First-principles data

tetragonal InBN2 in P-4m2, uniaxial strain ∥ [001]: -1.5% by r2SCAN meta-GGA → average lateral strain 0.511 %
trigonal ZrHf2CN2 in P3m1, uniaxial strain ∥ [11-20]: +3% by r2SCAN meta-GGA → average lateral strain -0.647 %
BeCdGe2As4 in I-4, +2% uniaxial strain along [001] by HSE06 hybrid DFT → average lateral strain -0.600 %
15R-ZnS in R3m, -4.5% uniaxial strain along [1-100] by r2SCAN meta-GGA → average lateral strain 1.350 %
rhombohedral Al3VZr2 in R-3m, uniaxial strain ∥ [0001]: +1.2% by r2SCAN meta-GGA → average lateral strain -0.243 %
tetragonal Pd4S in P-421c, uniaxial strain ∥ [110]: +1% by r2SCAN meta-GGA → average lateral strain -0.376 %
delafossite AlCuO2 in R-3m, uniaxial strain ∥ [0001]: +1% by r2SCAN meta-GGA → average lateral strain -0.212 %
hexagonal SrTe in P63/mmc, uniaxial strain ∥ [11-20]: -2.4% by r2SCAN meta-GGA → average lateral strain 0.623 %
stannite ZnCu2GeTe4, uniaxial strain ∥ [110]: -4.5% by r2SCAN meta-GGA → average lateral strain 1.298 %
NiAs-type AlAs, uniaxial strain ∥ [0001]: -1% by r2SCAN meta-GGA → average lateral strain 0.241 %
rhombohedral Ga4HgSb4Te in R3m, uniaxial strain ∥ [11-20]: -2% by r2SCAN meta-GGA → average lateral strain 0.471 %
stannite ZnCu2GeS4 in I-42m, uniaxial strain ∥ [001]: +1.6% by HSE06 hybrid DFT → average lateral strain -0.564 %
rhombohedral InSe, uniaxial strain ∥ [1-100]: -1.5% by r²SCAN+D3(BJ) → average lateral strain 0.422 %
trigonal PdNa2C2 in P-3m1, uniaxial strain ∥ [0001]: -3.6% by HSE06 hybrid DFT → average lateral strain 0.804 %
tetragonal SiS2 in I-42d, -3% uniaxial strain along [001] by r2SCAN meta-GGA → average lateral strain 1.542 %
Zn3CoN in P4/mmm, +1% uniaxial strain along [001] by r2SCAN meta-GGA → average lateral strain -0.334 %